First-principles data

When W (Im-3m) is measured, the bulk modulus is 310 GPa (bcc, 298 K). We ran PBEsol on W (tungsten) and found that its B0 is 327 GPa.

When unstrained FeSe2 (Pnnm) is measured, the band gap is 0.9 eV. When marcasite-type FeSe2 (Pnnm) (+1.2% biaxial strain in the (100) plane) is calculated with GW (G0W0 from PBE), the theoretical E_gap is 0.63 eV.

When AlPb (P4/mmm, no. 123) is calculated with PBE (remark: doubtful: the cell and its end members may not have kept one structure), the ΔH_mix from the Fm-3m end members Pb and Al is 282.9 meV atom⁻¹.

We ran PBEsol on CsPSn (P4/nmm, no. 129) and found that its B0 is 12 GPa.

When titanium tin carbide MAX phase is calculated with LDA, the density of states within about 0.2 eV of the Fermi energy is 0.435 states/eV per atom.

We ran PBE on cristobalite-type BAsO4 (I-4) and found that its theoretical E_gap is 4.52 eV.

When rock-salt calcium sulfide (Fm-3m, no. 225) (at 4 GPa) is calculated with PET-OMAD-S (machine-learned potential), the longitudinal sound speed in the polycrystalline material is 6.978 km/s, the transverse wave speed cT in a polycrystalline solid is 4.029 km/s and the θD^el is 482.5 K.

When galena (lead sulfide) (+3% biaxial strain in the (001) plane) is calculated with PBE, the E_strained − E_unstrained is 18.23 meV atom⁻¹ and the avg. in-plane stress (+ = tension) is 3.371 GPa.

We ran LDA on B11 CuTi (at 6 GPa) and found that its theoretical E_gap is 0.00 eV.

When CsAu (Pm-3m) (+1.6% biaxial strain in the (110) plane) is calculated with SevenNet-0+D3(BJ) (machine-learned potential), the E_strained − E_unstrained is 1.570 meV atom⁻¹ and the avg. in-plane stress (+ = tension) is 0.389 GPa.

We ran RPBE on NaCl-type hafnium carbide and found that its density of states within about 0.4 eV of the Fermi energy is 0.147 states/eV per atom, its ħω_p (directional average) is 3.561 eV and its bulk resistivity × MFP, directional mean is 27.23 10⁻¹⁶ Ω m².

We ran r2SCAN on AlN2Sc (P4/nmm, no. 129) and found that its V/N is 10.0 Å^3/atom.